compound, symmetry, functional, remark, formation energy [eV/atom], experimental value
Co₃Ta₈C, #89, r2SCAN+rVV10, -, -0.1, -
Rh₆Gd₂BC, #225, MACE-MPA-0 (machine-learned potential), -, -0.7, -
ordered Ga₀.₇₅Al₀.₂₅As₀.₅Sb₀.₅, #35, WC, doubtful: it includes the strain energy of another functional's geometry, -0.2, -
ordered Ga₀.₆Al₀.₄P₀.₆Sb₀.₄, #44, mBEEF, doubtful: it includes the strain energy of another functional's geometry, -0.4, -
KIBr, C2/m, mBEEF, -, -1.4, -
TiBaN₂, #122, LDA, -, -1.6, -
TlRbO, #160, r2SCAN+D3(BJ)-ATM, -, -1.0, -
IrMnTaTi, #216, MACE-MPA-0 (machine-learned potential), -, -0.5, -
SnGe₄Si, #156, LDA, doubtful: it includes the strain energy of another functional's geometry, 0.1, -
MgAuGaSe3, Cm, TM, doubtful: it includes the strain energy of another functional's geometry, -0.5, -
RbBrCl₂, #166, RPA@r2SCAN, doubtful: it includes the strain energy of another functional's geometry, -1.2, RbBrCl2 (phase not stated): formation enthalpy = -116.2 kcal/mol (298 K)
Sc2Ge, P-3m1, HSE06+D3(BJ), -, -0.3, -